Computed values

1. Hf(NEt2)4 adsorbed on amorphous SiO2 with 4.1 OH per nm², coverage 0.34 per nm², intact: RPBE-D3//r²SCAN+rVV10 (remark: the same calculation in r2SCAN+rVV10 missed its lab check; one small patch, and a learned potential made the glass; the surface is metastable, as it has a lower form; at best metastable, as a reacted form is lower in r2SCAN+rVV10) adsorbate binding energy E_b (more negative = stronger binding) -1.29 eV